Task: estimate the DFT-r2SCAN result for an N vacancy near the interface of SiO2 on Si3N4 (3.6 Å into the amorphous Si3N4 from interface 2, at a site bonded to 3 Si) (remark: one site in one model; the glass itself may hold the carrier; not converged with the cell's size; the same calculation in HSE06 missed its lab check).
Answer: (+1/0) charge transition level above the a-Si₃N₄ VBM 0.95 eV